Simulation summary

r2SCAN run on cubic MnCo2Ge [Fm-3m], -1.6% biaxial strain in the (001) plane finished: R(589 nm) = 41.73 %, n at 589 nm = 4.114, absorption index k at 589 nm = 1.444, n at 193 nm = 1.839, absorption index k at 193 nm = 1.790
PBEsol run on monoclinic Cu2Bi2O7 [C2/m] finished: R(589 nm) = 36.85 %, n at 589 nm = 2.446, absorption index k at 589 nm = 1.903, n at 193 nm = 1.794, absorption index k at 193 nm = 0.941